{"formula": "a-InGaZnO4 at a low density of 5.24 g/cm³", "case": "Ga atom (bonded to 4 O; 2.80 Å from the defect) at an O vacancy holding one H (charge -1; as H on metal; the missing O was bonded to 2 Ga and 2 Zn; nearest metals Ga at 1.8 Å, Zn at 2.5 Å, Ga at 2.9 Å, In at 3.3 Å and Zn at 3.5 Å)", "xc": "HSE06 on r2SCAN geometries", "remark": "such values missed their lab check; a learned potential made the glass; it may ionize in a larger cell; metals trap two of the electrons, and in HSE06 such forms are almost never as stable as charge +1; includes a lasting rearrangement of the glass", "quadrupole coupling C_Q of ⁷¹Ga [MHz]": 31.5}